Crystal & Space group & Theory & Result \\
\hline
ZrCl$_4$ & Pca2$_1$, No. 29 & HSE06 & calculated band gap 4.85 eV \\
ordered LaNi$_2$Sb$_{0.5}$P$_{1.5}$ & P$\bar{4}$m2, No. 115 & r2SCAN & electrons per atom (filled shells, La 5d) 2.4; electrons per atom (filled shells, La 4f) 0.2; band centre from the Fermi level (filled shells, La 4f) -2.06 eV; electrons per atom (filled shells, Ni 3d) 8.9; band centre from the Fermi level (filled shells, Ni 3d) -2.11 eV; electrons per atom (filled shells, Sb 5s) 1.5 \\
Sc$_6$Mg$_5$Ag & Cmmm, No. 65 & r2SCAN & nearest neighbours (Sc–Ag) 3.00 Å; nearest neighbours (Sc–Mg) 3.05 Å \\
Ba2CuAsO & P21/m & r²SCAN+rVV10 & nearest neighbours (Cu–O) 2.01 Å; nearest neighbours (Cu–As) 2.43 Å; nearest neighbours (Ba–O) 2.59 Å \\
BaAu$_4$SnSb$_2$ & P4/mmm, No. 123 & r²SCAN+rVV10 & absorption of a small sphere in water (400 to 700 nm) 15 μm²/μm³; absorption of a small sphere in water (700 to 1350 nm) 5.2 μm²/μm³ \\
YMnCoSi2 & I-4m2 & r2SCAN & colour CIELAB (L*) 73; colour CIELAB (a*) 1; colour CIELAB (b*) 0.00; colour CIELAB (C*) 1 \\
Ag$_2$PbFeF$_8$ & P2/m, No. 10 & r²SCAN+U & site moments (Ag) -0.31 μB; site moments (Fe) 4.08 μB \\
HfTiN & P3m1, No. 156 & r2SCAN & net moment 0.08 μB/atom \\
EuIrAl4Si2 & P4/mmm & r2SCAN & absorption of a small sphere in water (400 to 700 nm) 13 μm²/μm³; absorption of a small sphere in water (700 to 1350 nm) 5.5 μm²/μm³ \\
FeIn2O4 & I41/amd & r²SCAN+U & calculated band gap 0.41 eV \\
CuZn$_2$(PO$_4$)$_2$ & P$\bar{1}$, No. 2 & HSE06 & sizes of the largest moments within atomic spheres (Cu) 0.77 μB \\
Ca$_5$YbO$_6$ & C2/m, No. 12 & r2SCAN & states at the Fermi level per eV per atom of its element (Ca 3d) 0.010; states at the Fermi level per eV per atom of its element (Yb 5d) 0.003; states at the Fermi level per eV per atom of its element (Yb 4f) 2.68; states at the Fermi level per eV per atom of its element (O 2p) 0.004 \\